Calculated properties

ωB97M-V//ωB97X-D3(BJ) run on gas-phase dissociation ZnEt(SiMe3)⁻ → ZnEt + SiMe3⁻ (remark: not checked against measurements; the ion is at best metastable) finished: dissociation energy at 0 K = 1.74 eV